Relaxed structures from a DFT study of an O vacancy near the interface of SiO2 on GaN(1-100)

They can include metastable forms and reference structures, such as a clean host or a free molecule. Learned potentials proposed many of the starting structures, and made any amorphous part.

A periodic cell (Ga160H8N160O139Si70, charge +2), relaxed in HSE06:
537
Lattice="12.7344 10.3688 0 -12.7344 10.3688 0 -0.7418 0.9081 25.2844" pbc="T T T"
N -1.848 15.072 0.412
N -1.856 4.693 0.458
Ga -1.841 2.716 0.615
N 4.557 4.832 0.61
Ga 1.389 8.04 0.58
N 10.845 9.881 0.639
N -11.276 10.022 0.609
N 1.452 10.029 0.584
Ga -1.833 13.1 0.598
N 4.571 15.199 0.64
Ga 1.388 18.402 0.615
Ga 1.394 2.777 0.688
N -5.029 4.611 0.726
N 1.383 4.733 0.672
Ga -1.811 7.928 0.655
Ga -5.002 8.02 0.702
Ga 7.731 8.006 0.698
N -1.893 9.886 0.659
Ga 1.403 13.161 0.688
N -5.035 14.975 0.689
N 1.393 15.113 0.677
Ga -1.811 18.297 0.656
Ga 4.543 8.047 0.793
Ga -8.192 8.052 0.808
N -8.12 10.007 0.828
N 4.61 10.001 0.825
Ga -8.151 13.239 0.8
Ga 4.587 13.239 0.802
N -5.044 9.993 0.905
N 7.686 9.971 0.909
Ga -5.01 13.062 0.942
Ga 7.724 13.06 0.949
Ga -0.221 0.226 1.499
Ga -0.257 5.416 1.482
Ga -0.22 10.606 1.496
Ga -3.406 15.727 1.54
Ga -0.256 15.789 1.473
N -0.23 2.177 1.581
Ga -3.408 5.36 1.572
Ga 6.157 5.417 1.642
Ga 2.957 5.469 1.589
N -3.397 7.31 1.634
N -0.182 7.373 1.574
N -0.225 12.555 1.573
Ga 2.965 15.843 1.603
N -3.4 17.674 1.629
N -0.194 17.74 1.592
Ga -6.574 5.424 1.667
N -6.581 7.369 1.691
N 2.909 7.413 1.654
N 6.146 7.359 1.678
Ga -9.754 10.642 1.696
Ga -3.397 10.581 1.73
Ga 2.977 10.646 1.686
Ga 9.339 10.571 1.721
N -3.336 12.525 1.724
N 9.392 12.515 1.736
N -9.76 12.594 1.685
N 2.976 12.595 1.688
N 2.916 17.784 1.683
Ga -6.597 10.633 1.838
Ga 6.137 10.629 1.834
N -6.63 12.573 1.831
N 6.103 12.568 1.835
Ga -0.225 2.816 3.419
N -3.389 4.769 3.437
N -0.23 4.781 3.357
N 2.972 4.805 3.43
Ga -0.2 8.004 3.413
N -0.206 9.969 3.373
Ga -0.222 13.19 3.415
N -3.387 15.14 3.414
N -0.229 15.152 3.352
N 2.973 15.176 3.444
Ga -0.204 18.37 3.428
N -0.207 20.335 3.379
Ga -3.367 2.815 3.528
Ga 2.967 2.847 3.503
Ga -9.792 8.021 3.51
Ga -6.578 7.998 3.527
Ga -3.385 7.97 3.469
Ga 2.94 8.019 3.486
Ga 6.157 7.993 3.515
Ga 9.35 7.965 3.466
N -3.385 9.928 3.531
N 9.352 9.924 3.525
N -9.766 9.979 3.506
N 2.964 9.977 3.493
Ga -3.363 13.189 3.52
Ga 2.968 13.22 3.506
N -6.583 15.166 3.486
N 6.151 15.167 3.506
N -6.586 9.948 3.613
N 6.147 9.943 3.607
Ga -6.586 13.217 3.605
Ga 6.146 13.217 3.608
Ga -1.788 5.415 4.35
Ga 1.354 5.423 4.336
Ga -1.789 15.786 4.344
Ga 1.353 15.796 4.342
N -1.774 2.176 4.415
N 1.357 2.201 4.382
Ga -4.968 5.419 4.4
Ga 4.549 5.438 4.393
N -8.192 7.387 4.436
N -4.972 7.364 4.425
N -1.774 7.367 4.383
N 1.357 7.376 4.403
N 4.537 7.383 4.414
N 7.76 7.362 4.417
Ga -11.381 10.613 4.373
Ga -1.771 10.591 4.377
Ga 1.355 10.617 4.365
Ga 7.769 10.591 4.449
Ga 10.962 10.587 4.381
N -1.772 12.548 4.411
N -4.959 12.555 4.448
N 1.357 12.572 4.383
Ga -4.966 15.787 4.383
Ga 4.548 15.81 4.41
N -1.779 17.735 4.392
N 1.355 17.747 4.42
Ga -8.193 10.613 4.464
Ga -4.966 10.595 4.457
Ga 4.54 10.613 4.451
N -8.196 12.568 4.459
N 4.536 12.568 4.463
N 7.771 12.552 4.453
Ga -1.79 2.825 6.238
Ga 1.369 2.831 6.216
N -4.968 4.784 6.243
N -1.793 4.784 6.205
N 1.371 4.789 6.192
N 4.568 4.793 6.235
Ga -1.773 8.007 6.222
Ga 1.379 8.017 6.233
N -11.359 9.973 6.22
N -1.778 9.962 6.224
N 1.376 9.974 6.21
N 10.956 9.962 6.228
Ga -1.787 13.2 6.234
Ga 1.37 13.207 6.218
N -4.965 15.153 6.229
N -1.79 15.155 6.201
N 1.371 15.162 6.198
Ga -1.775 18.376 6.234
Ga -8.18 8.017 6.276
Ga -4.974 8.009 6.256
Ga 4.555 8.017 6.251
Ga 7.764 8.008 6.251
N -8.177 9.968 6.286
N -4.968 9.961 6.284
N 4.555 9.967 6.269
N 7.765 9.96 6.276
Ga -8.174 13.207 6.272
Ga -4.961 13.199 6.268
Ga 4.56 13.213 6.275
Ga 7.77 13.198 6.273
N 4.568 15.167 6.252
Ga 1.377 18.386 6.254
Ga -0.21 5.423 7.138
Ga 2.961 5.43 7.126
Ga -0.199 10.61 7.144
Ga 2.96 10.614 7.148
N -9.777 12.564 7.147
Ga -6.56 15.795 7.143
Ga -3.371 15.791 7.149
Ga -0.21 15.799 7.145
Ga 2.958 15.805 7.141
N -0.209 2.191 7.157
Ga -6.56 5.428 7.162
Ga -3.373 5.416 7.153
N -6.575 7.38 7.185
N -3.363 7.37 7.151
N -0.191 7.377 7.19
N 2.96 7.383 7.187
N 6.154 7.377 7.162
Ga -9.778 10.608 7.166
Ga -6.573 10.606 7.173
Ga -3.363 10.607 7.155
Ga 6.159 10.609 7.157
Ga 9.368 10.603 7.157
N -6.563 12.563 7.168
N -3.369 12.561 7.185
N -0.208 12.563 7.158
N 2.958 12.568 7.152
N 6.168 12.568 7.174
N 9.36 12.561 7.189
N -3.366 17.743 7.16
N -0.194 17.75 7.209
N 2.96 17.757 7.213
Ga -0.2 20.972 7.157
Ga -0.213 2.831 8.977
N -3.372 4.783 9.005
N -0.212 4.793 8.991
N 2.969 4.795 8.965
Ga -6.573 8.018 9.021
Ga -3.365 8.017 8.965
Ga -0.162 8.022 9.023
Ga 2.98 8.03 9.026
Ga 6.159 8.02 8.992
N -9.761 9.974 9.002
N -6.564 9.968 9.006
N -3.362 9.971 8.999
N -0.19 9.97 8.985
N 2.978 9.976 8.98
N 6.159 9.971 8.983
N 9.359 9.977 8.995
Ga -9.761 13.203 8.963
Ga -6.554 13.209 8.991
Ga -3.379 13.208 9.018
Ga -0.209 13.217 8.976
Ga 2.98 13.217 8.968
Ga 6.18 13.216 8.998
Ga 9.349 13.199 9.024
N -6.548 15.163 8.988
N -3.368 15.157 8.998
N -0.207 15.171 8.995
N 2.968 15.173 8.979
N 6.19 15.17 9.011
Ga -3.357 18.389 8.987
N -0.195 20.339 8.996
Ga -0.172 18.39 9.057
Ga 2.971 18.398 9.065
N -1.79 2.205 9.946
N 1.38 2.181 9.862
Ga -1.796 5.397 9.943
Ga 1.385 5.45 9.884
Ga 4.575 5.441 9.86
N -4.942 7.365 9.892
N -1.768 7.358 9.917
N 7.77 7.365 9.866
Ga -11.344 10.582 9.937
Ga -8.167 10.595 9.916
Ga -4.972 10.626 9.891
Ga -1.77 10.624 9.893
Ga 1.404 10.602 9.897
Ga 4.571 10.606 9.899
Ga 7.746 10.629 9.879
Ga 10.954 10.61 9.908
N -8.156 12.555 9.866
N -1.785 12.575 9.945
N 1.385 12.561 9.863
N 4.582 12.566 9.881
Ga -4.953 15.78 9.93
Ga -1.793 15.793 9.947
Ga 1.383 15.837 9.909
Ga 4.571 15.818 9.878
Ga -4.945 5.407 9.954
N -8.165 7.4 9.997
N 1.418 7.4 10.047
N 4.562 7.395 9.967
N -4.976 12.58 9.958
N 7.75 12.588 9.971
N -1.774 17.745 9.956
N 1.412 17.78 10.087
Ga 1.39 2.865 11.634
Ga 7.776 8.041 11.649
Ga 1.41 13.273 11.631
N 1.376 4.84 11.703
N 4.581 4.806 11.666
Ga -4.93 8.041 11.674
Ga -1.814 8.022 11.677
N 1.423 9.947 11.725
N -8.175 9.97 11.747
N -4.962 9.984 11.708
N -1.744 9.958 11.736
N 4.557 9.973 11.724
N 7.723 9.988 11.683
N 10.957 9.964 11.729
Ga -8.165 13.216 11.657
Ga 4.585 13.232 11.678
N 1.382 15.225 11.726
N 4.583 15.188 11.683
Ga -1.782 2.839 11.778
N -4.913 4.787 11.837
N -1.818 4.8 11.818
Ga 4.606 8.038 11.815
N -11.334 9.946 11.768
Ga -5 13.209 11.812
Ga -1.78 13.241 11.771
Ga 7.731 13.207 11.833
N -4.929 15.149 11.796
N -1.811 15.18 11.805
Ga -1.772 18.383 11.776
Ga -8.133 8.035 11.858
Ga 1.481 8.031 11.925
Ga 1.422 18.394 12.016
N -9.77 12.614 12.522
N 2.974 12.614 12.523
N -0.15 2.167 12.626
Ga 3.005 5.4 12.621
N 6.246 7.333 12.617
N -6.442 7.355 12.643
Ga -3.373 10.594 12.624
Ga -0.136 10.615 12.61
Ga 9.334 10.58 12.595
N -0.138 12.545 12.609
Ga -6.57 15.743 12.643
Ga 6.164 15.772 12.647
Ga -0.192 5.333 12.72
N -3.347 7.414 12.697
Ga -9.759 10.627 12.725
Ga -6.575 10.558 12.677
Ga 2.996 10.641 12.693
Ga 6.149 10.563 12.687
N -6.627 12.52 12.717
N -3.371 12.521 12.653
N 9.356 12.518 12.655
Ga 3.008 15.796 12.665
N -3.414 17.799 12.653
Ga -0.193 20.927 12.694
N -0.19 7.333 12.847
N 6.117 12.535 12.774
Ga -3.378 15.821 12.808
Ga -0.198 15.756 12.755
Ga -3.361 5.42 12.871
N -0.235 17.709 12.915
N 3.094 7.375 13.054
N 3.138 17.751 13.111
H -3.342 12.819 13.628
H 9.39 12.766 13.644
O 2.907 4.474 14.147
Si -0.673 8.237 14.194
O 6.062 9.532 14.199
O -6.534 9.565 14.211
O -3.344 9.735 14.22
O 9.132 9.777 14.191
H -9.839 10.309 14.211
H 2.865 10.307 14.17
Si 0.063 13.146 14.246
Si 2.917 13.239 14.167
Si -9.824 13.253 14.16
O -6.73 14.785 14.18
O 2.894 14.821 14.159
O 5.957 14.848 14.187
Si 0.05 2.782 14.256
O -0.164 4.372 14.262
Si -6.307 7.99 14.286
Si 6.35 7.963 14.26
Si -3.431 8.148 14.3
O -0.084 9.669 14.273
Si -6.964 13.215 14.32
O -0.168 14.72 14.254
Si -3.533 18.553 14.259
O -0.246 20.008 14.269
Si 5.767 13.278 14.364
Si -0.595 18.47 14.514
O -3.237 15.41 14.583
O -3.194 5.182 14.705
O 1.523 2.338 14.79
Si 3.583 7.489 14.81
O -8.449 12.747 14.819
O 1.528 12.671 14.785
O 4.295 12.735 14.835
O 5.154 7.092 14.948
O -4.833 7.634 14.932
O 7.808 7.6 14.889
Si 3.667 17.875 14.888
O -2.139 18.14 14.937
O -7.481 7.126 14.978
O -1.948 7.737 14.999
O -1.076 1.958 15.067
O -1.055 12.301 15.057
O -6.054 12.502 15.411
O 6.704 12.758 15.531
O 3.598 8.921 15.62
O -9.027 8.942 15.679
O 2.687 6.515 15.766
O 2.859 16.844 15.825
O 0.153 17.8 15.766
Si -3.355 15.089 16.15
Si -3.225 4.826 16.283
O -4.797 14.463 16.466
Si -1.35 2.282 16.622
O -2.274 3.579 16.643
Si -1.357 12.675 16.595
O -2.306 13.941 16.61
O -4.706 4.337 16.714
Si -5.432 13.04 16.792
Si 7.333 13.268 16.92
O -4.466 11.8 17.096
O 8.284 12.006 17.148
Si 3.856 9.134 17.204
O -3.16 16.256 17.244
O 0.063 2.637 17.296
Si -8.843 9.174 17.289
O 0.057 13.056 17.274
O -2.747 5.982 17.358
Si 2.721 6.385 17.389
O 0.323 9.099 17.447
O -1.942 11.406 17.404
O 10.752 11.4 17.42
Si 0.071 17.992 17.383
Si 2.764 16.807 17.454
O -9.964 10.284 17.649
O 2.755 10.266 17.645
O 0.361 19.564 17.626
O 1.168 6.532 17.906
O -9.094 7.707 17.948
O 3.514 7.703 17.903
O 5.251 9.583 17.882
O 1.228 16.992 17.917
O -7.47 9.662 18.015
O 3.366 5.086 18.068
O -6.375 13.316 18.051
O 3.346 15.46 18.122
Si -3.372 11.408 18.173
Si 9.34 11.495 18.21
O 6.37 13.433 18.19
O -1.286 17.675 18.173
Si 1.333 10.05 18.31
Si 0.333 7.783 18.422
Si -11.291 9.975 18.52
Si -2.658 16.949 18.607
O -3.668 9.965 18.765
O 8.881 10.094 18.787
Si 0.398 12.885 18.836
Si 0.45 2.471 18.851
Si -2.533 6.543 18.863
O -1.12 7.416 18.894
O 1.631 3.49 19.113
O 0.765 11.301 19.068
O -3.842 17.937 19.086
O -11.862 11.325 19.155
O -8.575 13.164 19.245
O 1.632 13.785 19.185
Si 3.112 4 19.275
O -3.785 7.472 19.251
O -3.361 12.565 19.304
Si 3.07 14.433 19.345
O 1.48 8.734 19.444
O 9.435 12.624 19.364
O 4.139 13.24 19.377
Si 5.533 9.813 19.491
Si -6.993 12.95 19.482
Si -7.128 9.89 19.608
Si 5.703 12.937 19.564
O -0.838 13.294 19.75
O 1.864 19.327 19.675
O -0.764 2.92 19.792
Si 8.473 8.933 19.814
O 5.873 11.351 19.776
Si -4.207 8.908 19.854
O -6.682 11.423 19.851
O -2.35 16.025 19.923
O -5.816 9.006 20.019
O 6.833 8.974 19.999
O -2.317 5.49 20.067
O 4.077 9.468 20.23
Si -2.207 12.777 20.42
Si -2.107 2.342 20.456
O -8.444 9.637 20.535
Si 2.752 8.659 20.675
O -6.423 13.875 20.687
O 3.204 4.617 20.756
O 3.111 7.13 20.803
O 3.075 15.122 20.789
Si -9.809 8.796 20.862
O 10.926 11.2 20.887
O 6.334 13.665 20.87
O -1.896 11.316 20.993
O 3.428 17.658 20.967
O -4.616 15.757 21.137
O -4.576 5.168 21.243
O 5.443 5.921 21.208
O 9.355 9.115 21.179
O -3.383 9.154 21.237
O 5.487 16.106 21.222
Si -3.017 15.495 21.308
Si -2.983 4.947 21.449
O -2.721 13.903 21.438
Si 3.847 5.871 21.495
Si -6.09 15.22 21.515
Si 3.9 16.263 21.544
O -2.601 3.381 21.58
Si 6.662 15.062 21.619
O -0.746 9.018 21.75
Si -2.09 9.945 21.816
O -0.723 19.31 21.804
Si -2.058 20.247 21.778
O 1.913 9.209 21.895
O -10.713 9.141 22.141
Si 0.517 9.34 22.747
O -2.415 16.144 22.695
O -2.394 5.669 22.798
Si 0.547 19.634 22.803
O 3.446 5.834 23.063
O -12.445 10.849 23.134
O 0.302 10.92 23.078
O -6.086 15.062 23.13
O 3.503 16.148 23.117
O 6.644 15.036 23.239
O -2.216 10.416 23.342
O 10.487 10.449 23.267
O 8.192 11.034 23.833
O -4.529 11.054 23.832
O -10.117 11.25 23.847
O 2.619 11.222 23.833
O -7.314 11.076 23.893
O 5.413 11.06 23.89
O -4.482 16.95 23.938
O -4.471 6.586 23.961
O 5.608 6.811 24.12
O 0.588 8.477 24.093
Si -2.876 16.832 24.101
Si -2.871 6.434 24.155
O -7.108 6.84 24.158
Si -5.858 16.213 24.244
O 0.533 18.777 24.166
Si -5.851 5.862 24.289
Si -3.003 11.408 24.311
Si 9.724 11.402 24.285
Si -11.651 11.639 24.267
Si 1.094 11.659 24.255
O -2.674 2.595 24.384
O 0.774 2.832 24.37
Si 4.019 6.622 24.353
O -2.292 7.893 24.383
O -2.643 12.965 24.372
O 0.805 13.222 24.369
Si 4.035 16.988 24.382
O -2.329 18.296 24.366
O -9.277 8.089 24.531
O 3.463 8.104 24.497
H -5.677 8.735 24.472
H 7.033 8.712 24.468
Si -5.884 11.547 24.548
Si -8.717 11.665 24.503
Si 4.014 11.653 24.501
O 4.042 13.245 24.546
O -8.677 13.259 24.542
Si 6.844 11.524 24.555
O -5.791 13.121 24.655
O 6.932 13.093 24.678
H 0.669 5.968 24.989
H 0.685 16.361 24.998
